Computed values

According to DFT (r2SCAN), interstitial molecular O2 in amorphous gallium zinc oxide (Ga:Zn = 1:5) (void-adjacent site, q = 0 geometry: triplet O2, no metal bond on one O, d(O–Zn) = 2.46 Å for the other, EF = E_CBM, referenced to gas-phase O2) (remark: a learned potential made the glass; not checked against measurements, and a related check on crystals missed; without dispersion; one site in one model; includes a lasting rearrangement of the glass) has a formation energy of the defect in the -1 charge state of -0.38 eV and a formation energy of the defect in the -2 charge state of -0.56 eV. According to optB88-vdW//r2SCAN+rVV10, tetrakis(dimethylamido)hafnium adsorbed on a full inhibitor layer of trimethoxy(propyl)silane (bound by Si(nPr)(OMe)3 + H* → SiC5H13O2* + CH4O; 2.3 per nm²) on hydroxylated monoclinic ZrO2 (-111) surface with a bridging OH density of 4.5 nm⁻² (surface cell area 1.33 nm²) (remark: not checked against measurements; includes a rearrangement of the surface) has a molecular ΔE_ads (negative for binding) of -0.80 eV. According to hybrid DFT (HSE06), O substituting for N neighboring C substituting for N in β-Si3N4 (lowest-energy configuration for each charge state) (remark: the pair may not be bound; not checked against measurements) has a relaxation volume for q = +2, EF at the VBM of 0.6 Å3, a relaxation volume at charge +2, Fermi level at the bottom of the conduction band of 5.0 Å3, a formation energy shift per percent of tensile biaxial (001) strain, q = +2, at EF = EV of -191 meV/% and a linear coefficient of E_f(ε) for uniaxial stress in the [100] direction, ε > 0 in tension, charge state +2, εF at the VBM of -55 meV/%. According to ωB97M-V with measured sublimation enthalpies and rev-vdW-DF2's formation energy of the solid, the reaction 11/2 [Al(N(CH3)2)3]2(g) + 2 TaF5(g) → Ta2Al(s) + 10 Al(N(CH3)2)2F(g) + 13 CH3NCH2(g) + 13/2 H2(g) (remark: this method missed its lab check) has a ΔH(298 K) of reaction of 25.51 eV. At the DFT (r2SCAN) level, a Ga atom (bonded to 4 O; 3.02 Å from the defect) at an O vacancy (charge +2; the missing O was bonded to 2 In and 1 Ga; nearest metals In at 2.0 Å, In at 2.4 Å, Ga at 2.6 Å, Ga at 3.0 Å and Ga at 3.4 Å) in a-In–Ga–Zn–O with cation ratio In:Ga:Zn = 3:2:1 (remark: such values missed their lab check; a learned potential made the glass) shows a nuclear quadrupole coupling constant C_Q of ⁷¹Ga of -11.9 MHz and an EFG asymmetry parameter η of 0.38. At the r2SCAN+rVV10 level, the etch step CH3F(g) → CH3 (on 1 O) + F (on 2 Hf) (CH3F breaking its C-F bond) on clean m-HfO2(001) (1.06 nm² supercell) (remark: the surface is metastable, as it has a lower form) shows a F-C separation at the saddle point (bond broken in the reaction) of 2.01 Å and a lower bound on the magnitude of the transition-state imaginary frequency of 523 1/cm. According to r2SCAN on HSE06 geometries, the Ti vacancy in anatase TiO2 (charge 0, spin 1, about C1 symmetry, nucleus: Ti with 6 O at 1.77 to 2.47 Å, 3.36 Å from the atom with the most spin) (remark: the state is in doubt) has a quadrupole coupling constant eQV_zz/h for titanium-47 of 52.9 MHz and a site spin magnetisation (Voronoi-cell integration) of 0.004 electrons. At the r2SCAN+rVV10 level, one Na atom on defective free-standing monolayer 1H-MoS2 (a single V_S in the upper face) under 2% biaxial tension (in its adsorbed configuration, reached from the upper face) shows a QB(Na) of 0.89 e, a μ_Na (Hirshfeld) of 0.01 Bohr magnetons, a total magnetic moment of 1 Bohr magnetons and a shortest sodium–molybdenum distance of 3.29 Å. At the r2SCAN+rVV10 level, the reaction OctSH → C8H17S* + H* (by S-H scission; OctSH = 1-octanethiol) on a-Al2O3 with a surface OH coverage of 7.2 per nm² (surface cell area 2.22 nm²) (remark: one patch of a glass that a learned potential made; the slab has a lower form) shows a net Bader charge of the reacting O atom at the TS of -1.60 e, a net Bader charge of the reacting Al atom at the TS of 2.57 e, a net Bader charge of the reacting S atom at the TS of -0.65 e and a net Bader charge of the reacting H atom at the TS of 0.47 e. At the ωB97M-V/SMD//B3LYP-D4 level, the aqueous-phase hydrolysis of the Si-O linkage by H3O⁺ in the Si(OSiH3)2(CH3)-OSiH3 cluster representing a low-κ organosilicate dielectric (with 3 extra explicit water molecules and 1 M etchant, via an associative route) (remark: this method missed its lab check; probably too high, as the hydronium must stay beside the bond) shows a Gibbs free energy of the reactant complex relative to the separated reactants at 25 °C of 45.0 kJ mol⁻¹, a first transition-state free energy with respect to infinitely separated reactants (silicon–oxygen bond formation and hydrogen transfer, 25 °C) of 96.2 kJ mol⁻¹, a free energy ΔG of the reaction intermediate referenced to infinitely separated reactants (adduct, 25 °C) of 82.2 kJ mol⁻¹, a G_rel(TS2) at 25 °C (Si–O bond rupture, isolated reactants = 0) of 88.5 kJ mol⁻¹ and a relative free energy of the product complex (PC) at 25 °C, with the sum of the isolated reactants set to zero of 62.1 kJ mol⁻¹. According to r2SCAN + Kubo-Greenwood on PBEsol geometries, carbon atoms inserted at random interstitial positions in Ru (P6_3/mmc) (defect-to-lattice-site ratio 3.1:100, frozen ions, orientationally averaged) (remark: not checked against measurements) has a residual electrical resistivity of 9.7 micro-ohm cm and a residual resistivity per unit defect concentration of 3.1 μΩ cm per % of sites. According to hybrid DFT (HSE06), Pd substituting for Si in 4H-SiC (P6_3mc) (lattice site of multiplicity 2 and Wyckoff letter b, bonded to 4 C, bond lengths averaging 1.89 Å) (remark: less sure for a partly filled d or f shell; the host's gap may be too narrow) has a transition level ε(2+/+) measured from the VBM of 0.38 eV, a transition level ε(2+/+) measured down from the CBM of 2.76 eV, a transition level ε(+/0) measured from the VBM of 0.95 eV, a donor ionization energy (+/0) of 2.19 eV, an acceptor ionization energy (0/-) of 1.48 eV and a transition level ε(0/-) measured down from the CBM of 1.66 eV. At the DFT (r2SCAN) level, H at an interstitial site in low-density amorphous InGaZnO4, ρ = 5.53 g cm⁻³ (Zn–H–Zn bridge in charge state 0, bonds of 1.73 and 1.76 Å, min. H···O separation 2.38 Å) (remark: a learned potential made the glass) shows a Bader charge of the hydrogen atom of -0.25 e. According to ωB97X-D3(BJ), gaseous BCl2(AsH3) (name: (arsine)dichloroboron) has a Hirshfeld charge q(B) of -0.06 e, a Hirshfeld atomic charge of each Cl of -0.14 e, a Hirshfeld charge on the arsine ligand of 0.33 e, a Hirshfeld atomic spin population of boron of 0.48, a Hirshfeld spin on each Cl of 0.11 and a Hirshfeld spin population on the arsine ligand of 0.30. According to transition-state theory on r2SCAN+rVV10, the reaction [C6H14Si]H* + RuO4 → [C6H14Si]ORuO2(OH)* at a full inhibitor layer of butyl(dimethylamino)dimethylsilane (bound by SiMe2(nBu)(NMe2) + H* → SiC6H15* + C2H7N; 2.1 per nm²) on amorphous SiO2 with 4.1 OH per nm² (1.45 nm² cell, gas at 10 Pa) (remark: not checked against measurements; one patch of a glass that a learned potential made; the slab has a lower form; with estimated vibrations) has an Arrhenius activation energy of the surface reaction starting from the adsorbed state at 250 °C of 0.97 eV, a log10 A (s⁻¹), reaction from the adsorbed state, 250 °C of 12.7, a log10 of the first-order rate constant for reaction of the adsorbed species, in s⁻¹, at 250 °C of 3.4, a log10 kr (reverse reaction, kr in s⁻¹) at 250 °C of -1.8 and a log10 of the site-normalized forward reaction rate in s⁻¹ at 250 °C, treating the reaction as irreversible of -3.1. At the rev-vdW-DF2 level, the cyclo-C(CH3)(O)CHCHCHCHCH adsorption structure on Mo(110) (remark: this method missed its lab check) shows a formation energy relative to CH4(g), H2O(g) and H2(g) of 4.26 eV. At the DFT (r2SCAN) level, an In atom (bonded to 5 O; 3.74 Å from the defect) at interstitial H (charge -1; as a hydroxyl; nearest metals Zn at 2.7 Å, In at 2.8 Å, In at 2.8 Å, In at 2.8 Å and Zn at 2.9 Å) in a-In–Ga–Zn–O with cation ratio In:Ga:Zn = 5:1:3 (remark: not checked against measurements; a learned potential made the glass; it may ionize in a larger cell; metals trap two of the electrons, and in HSE06 such forms are almost never as stable as charge +1; includes a lasting rearrangement of the glass; without the cell's charged background, about 0.2 eV higher per unit of positive charge; with the core hole its sign may differ) shows an initial-state In 1s binding energy relative to the average for indium in the defect-free film of 0.09 eV and an initial-state In 1s core-level binding energy shift relative to the same atom in the defect-free structure of -0.01 eV. At the CCSD(T)//PBE0-D3(BJ) level, the gas-phase reaction Cr(CO)5(N2) → Cr(CO)4(N2) + CO shows a bond dissociation enthalpy at 298 K of 165.9 kJ mol⁻¹. According to transition-state theory on r2SCAN+rVV10, tricarbonyl(trimethylenemethane)ruthenium adsorbed on a full inhibitor layer of trimethoxy(propyl)silane (bound by Si(nPr)(OMe)3 → SiC6H15O3* + ½ H2; 1.8 per nm²) on bare Pt(111) (1.67 nm² cell) (remark: not checked against measurements; with estimated vibrations) has an activation energy for molecular desorption from the Arrhenius equation at 250 °C of 0.48 eV, a log10 of the prefactor of molecular desorption in s⁻¹ at 250 °C of 17.6, a log10[k_des,mol (s⁻¹)] at 150 °C of 11.9 and a log10[k_des,mol (s⁻¹)] at 250 °C of 13.0. According to rev-vdW-DF2, Ti(CH2)Cl3* on Al-terminated Al3Ti(110) (remark: some starts fell apart, so it may be short-lived) has a longest titanium-chlorine bond length in the adsorbate of 2.53 Å. According to CCSD(T)//ωB97X-D3(BJ), the reaction Si(SiH3)Cl2(g) → Si(SiH3)Cl(g) + Cl(g) (remark: not checked against measurements) has a BDE at 0 K of 3.49 eV. According to DFT (r2SCAN), an O atom (neighbours Ga at 1.81 Å (which has 3 O), Zn at 1.98 Å (4 O), In at 2.11 Å (5 O); 3.19 Å from the defect) at an O vacancy (charge +1; the missing O was bonded to 1 In, 1 Ga and 1 Zn; nearest metals Ga at 1.9 Å, Zn at 2.4 Å, In at 2.5 Å, Zn at 2.9 Å and In at 3.5 Å) in a-In–Ga–Zn–O with cation ratio In:Ga:Zn = 4:2:3 (remark: a learned potential made the glass; it may ionize in a larger cell; this form is never the stable one in HSE06) has a l = 0 component of the spin population in the atom's PAW augmentation sphere of 0.007 electrons and an on-site p spin magnetisation within the PAW radius of 0.048 electrons. According to DFT (r2SCAN), Ta substituting for Al in Al3Sc (Pm-3m) (rich conditions defined by equilibrium with the elemental solids or by vacancy formation energies falling to zero, other intermetallic or compound phases disregarded) (remark: not checked against measurements) has a solution energy of Ta under Al-rich conditions, relative to bulk Ta of 1.23 eV and a solution energy of Ta under Sc-rich conditions, relative to bulk Ta of 0.58 eV. At the binary-encounter-Bethe (BEB) theory on Hartree-Fock orbitals with an ωB97M-V threshold level, gaseous SbH3 (name: antimony trihydride) (remark: not checked against measurements) shows a σ_max (total electron-impact ionization) of 6.08 Å² and an electron energy E_max at peak ionization cross section of 54 eV.